- Ru(0001) with 4.0 Cl per nm² on its terrace, etch step *RuO2 + *Cl → RuO2Cl(g) (the Ru is an adatom, and takes Cl from the terrace), 1.01 nm² cell: rev-vdW-DF2//r2SCAN+rVV10 (remark: not checked against measurements; a higher saddle may lie on the way) Ea 0.64 eV, reverse barrier height referenced to the adsorbed products 0.07 eV
- gas-phase reaction SnPh4 → SnPh3 + Ph: ωB97M-V//PBE0-D3(BJ) (remark: not checked against measurements) BDE at 298 K 335.8 kJ/mol, ΔG (298 K, 1 bar) 278 kJ/mol, ΔG (500 K, 1 bar) 237 kJ/mol, ΔG (700 K, 1 bar) 195 kJ/mol
- Al(C2H5)2(acac)* decomposition to Al(C2H5)2* and acac* over Al/Sc-terminated Al3Sc(111), acac: acetylacetonate: harmonic transition-state theory on rev-vdW-DF2 (remark: this method missed its lab check on barriers; DFT didn't follow the whole path) log10(kf/s⁻¹) at 200 °C 8.0, log10(kf/s⁻¹) at 300 °C 8.9, log10(kf/s⁻¹) at 400 °C 9.6, log10(k_rev/s⁻¹) at 300 °C, per site at unit coverages 6.0, log10 of the fraction of gas-phase collisions with the surface that lead to reaction at 300 °C 0.0
- Rh (Fm-3m), step along [010] on the (100) surface, unreconstructed, one layer high, from the vicinal (401) surface with terraces 7.5 Å wide, for the Rh atom with 11 neighbours within 3.20 Å: DFT-PBEsol outward relaxation perpendicular to the vicinal surface relative to the bulk-terminated position 0.03 Å, average change from bulk in the lengths of bonds to neighboring atoms -0.8 %, centre of gravity of the occupied d states referenced to the Fermi energy -3.00 eV
- clean Mo(110), reaction Mo(C6H6)2 → C12H11Mo* + H* (by C-H scission) at a full inhibitor layer of acetic acid (bound by AcOH → C2H3O* + O* + ½ H2; 3.9 per nm²), less one molecule per cell,, 1.54 nm² surface unit cell, gas-phase pressure of 10 Pa: transition-state theory on rev-vdW-DF2//r2SCAN+rVV10 (remark: not checked against measurements; a spectator ligand has slipped on or left its metal; a structure isn't fully relaxed; an unconfirmed saddle; assumes that the H is carried off; the inhibitors move aside, over an unknown barrier; with estimated vibrations) log₁₀ of the net reaction rate per surface site (s⁻¹) at 150 °C, side reactions ignored 4.2, log₁₀ of the net reaction rate per surface site (s⁻¹) at 250 °C, side reactions ignored 4.2, log₁₀ of the net reaction rate per surface site (s⁻¹) at 350 °C, side reactions ignored 4.1
- Ti(NH)I3 on the N/Ti-terminated (100) surface of TiN: r2SCAN+rVV10//rev-vdW-DF2 (remark: the same calculation in rev-vdW-DF2 missed its lab check) reaction energy to form it from solid titanium and gaseous HI, NH3 and H2 -8.11 eV
- AlN(10-10) surface with each top-layer Al capped by one NH2 and each top-layer N by one H, band of the rock of CH3 bonded to Si (mixed with the antisymmetric Si-C stretch of CH3 bonded to Si; the 3rd highest in wavenumber of 3 such; 2 modes per cell) at the reacting site after the step N-H* + SiMe3(NMe2) → N-SiMe3* + HNMe2, computational cell 0.9 nm² in area: r2SCAN+rVV10 (remark: the product may have lower forms) lower end of the band's harmonic frequency range 664 cm^-1, harmonic wavenumber of the highest mode in the band 672 cm^-1
- aqueous [MoF5(H2O)]⁻, octahedral, triplet: ωB97M-V/SMD//B3LYP-D4 with no outer waters lowest Mo–F WBI 0.54, largest Mo–F Wiberg bond order 0.60, Wiberg bond index for Mo–O(aqua) 0.29
- clean W(110), Hf(NO3)4 adsorbed on a full inhibitor layer of butanethiol (bound by BuSH → C4H9* + S* + ½ H2; 2.7 per nm²), 1.48 nm² of surface per supercell: transition-state theory on optB88-vdW//r2SCAN+rVV10 (remark: not checked against measurements; its electronic state is in doubt; the adsorbed precursor is ionized, so this holds only at about one per cell; with estimated vibrations) Arrhenius activation energy for molecular desorption (250 °C) 1.12 eV, base-10 logarithm of the rate constant for desorption of the intact molecule in s⁻¹ at 150 °C 4.3, base-10 logarithm of the rate constant for desorption of the intact molecule in s⁻¹ at 250 °C 6.9, base-10 logarithm of the rate constant for desorption of the intact molecule in s⁻¹ at 350 °C 8.6
- In-Ga-Zn oxide (amorphous, 5:1:6 metal atomic ratio), In atom (neighbours O at 2.11, 2.12, 2.13, 2.15 and 2.25 Å; nearest metal Zn at 2.99 Å; 2.02 Å from the defect) at an O vacancy holding one H (charge 0; as H on metal; the missing O was bonded to 2 In and 2 Zn; nearest metals In at 1.8 Å, In at 2.0 Å, In at 2.5 Å, Zn at 2.5 Å and Zn at 2.8 Å): LAK on r2SCAN geometries (remark: a learned potential made the glass; it may ionize in a larger cell; this form is never the stable one in HSE06) integrated s spin density within the atom's PAW sphere 0.026 electrons, p component of the local spin magnetization in the PAW sphere 0.033 electrons, d contribution to the atomic spin moment inside the PAW sphere 0.012 electrons
- isolated system of one neutral manganese atom and one neutral barium atom, collision: head-on, energy: CM frame, electronic state: lowest found: scalar-relativistic LDA (remark: not checked against measurements) distance of closest approach r0 at E = 1 eV 1.850 Å, distance of closest approach r0 at E = 3 eV 1.738 Å, distance of closest approach r0 at E = 10 eV 1.550 Å, distance of closest approach r0 at E = 30 eV 1.338 Å, distance of closest approach r0 at E = 100 eV 1.081 Å, distance of closest approach r0 at E = 300 eV 0.856 Å
- clean Cu(111), reaction Ta(NMe2)5 → C10H29N5Ta* + H* (by C-H scission; Ta(NMe2)5 = pentakis(dimethylamido)tantalum) at a full inhibitor layer of acetic acid (bound by AcOH → C2H3O2* + ½ H2; 6.7 per nm²), 1.48 nm² of surface per supercell: r2SCAN+rVV10 (remark: not checked against measurements; a higher saddle may lie on the way; the inhibitors move aside, over an unknown barrier) transition-state energy referenced to the reactants at infinite separation 2.11 eV, activation energy from the adsorbed state 2.71 eV, change in transition-state energy on inhibition, inhibited minus uninhibited, most favourable site on each surface 2.76 eV
- single W adatom on the Ta(110) surface whose outermost layer is one-quarter In: DFT-PBEsol (remark: the same calculation in r2SCAN+rVV10 missed its lab check on metal adatoms; the added element's arrangement is assumed) adatom binding energy relative to the free atom (negative = bound) -6.695 eV
- isolated system of one neutral nitrogen atom and one neutral oxygen atom, lowest unrestricted SCF solution located: scalar-relativistic r2SCAN ⟨S²⟩ at 0.6 Å 0.75, ⟨S²⟩ at 0.7 Å 0.75, ⟨S²⟩ at 0.8 Å 0.75, ⟨S²⟩ at 0.9 Å 0.75, ⟨S²⟩ at 1 Å 0.75
- the reaction Al(C2H5)(CH3O)* → Al(C2H5)* + CH3O* on Al-terminated Al3Ta(110): harmonic transition-state theory on RPBE//rev-vdW-DF2 (remark: the saddle has no imaginary mode on a rigid slab) log10(kf/s⁻¹) at 200 °C 6.1, log10(kf/s⁻¹) at 300 °C 7.2, log10(kf/s⁻¹) at 400 °C 7.9, log10(k_rev/s⁻¹) at 300 °C, per site at unit coverages 12.0
- amorphous TiO2 film surface with an areal OH density of 4.1/nm², tetrakis(dimethylamido)hafnium adsorbed on a full inhibitor layer of pyridine (bound by pyridine + H* → C5H6N*; 1.4 per nm²), 1.46 nm² of surface per supercell: rev-vdW-DF2//r2SCAN+rVV10 (remark: not checked against measurements; one patch of a glass that a learned potential made; the reference layer relaxed to a lower form) molecular adsorption energy (negative if bound) -1.44 eV